ωB97M-V/SMD//B3LYP-D4 run on the first transition state in the aqueous cleavage of the Nb-N bond of NbO(OH)2-NHNbO(OH)2 (a cluster model of the oxidised surface of a nitride of Nb) by HCl, 3 further explicit waters, etchant at 1 mol/L, its parts already together, a path on which the metal first binds the new group; at this point: Nb-Cl forms finished: Nb-N Wiberg bond order (bond to the leaving group) = 0.56, IAO charge on the central Nb atom = 1.84 e, IAO charge q(N) of the leaving atom = -0.96 e, WBI(Nb–Cl, forming) = 0.14
ωB97M-V/SMD//B3LYP-D4 run on transition state in the aqueous cleavage of the Nb-N bond of NbO(OH)2-NHNbO(OH)2 (a cluster model of the oxidised surface of a nitride of Nb) by OH⁻, 3 further explicit waters, etchant at 1 mol/L, hydrolysis; at this point: Nb-N breaks finished: Nb-N Wiberg bond order (bond to the leaving group) = 0.17, IAO charge on the central Nb atom = 1.77 e, IAO charge q(N) of the leaving atom = -0.94 e